Ra2SrCl6 (P-3m1) / r2SCAN+rVV10 / average volume per atom: 32.5 A^3/atom
LuPdSn (P-62m) / r2SCAN meta-GGA / ρ_calc: 10.65 g/cm³ / E_compound − E_competing phases: -99 meV atom⁻¹ / atomization energy per atom: 4.82 eV/atom / DOS at the Fermi level: 0.36 per eV per atom
SrGa2Ge2 (P-3m1) / r2SCAN meta-GGA / ρ_calc: 5.33 g/cm³ / E_compound − E_competing phases: 36 meV atom⁻¹ / atomization energy per atom: 3.44 eV/atom / DOS at the Fermi level: 0.14 per eV per atom
K2HgSiSe4 (I-42m) / PET-OMAD, Reuss's bound at 300 K (on a structure that the potential relaxed and DFT didn't) / Reuss-averaged bulk modulus BR at 300 K (ML potential): 20 GPa
KScW2O8 (P-3m1) / r2SCAN meta-GGA / static dielectric constant κ: 7.6
Ba2GaSbO6 (Fm-3m) / r2SCAN meta-GGA / theoretical Kane energy at the minimum direct band gap: 0.00 eV
SrZnSbF (P4/nmm) / r2SCAN with spin-orbit coupling / signed inversion gap at the r2SCAN level (positive if normal, negative if inverted): 0.35 eV
Li2MgGe3 (I4_1/amd) / r2SCAN meta-GGA / theoretical band-gap energy: 0.00 eV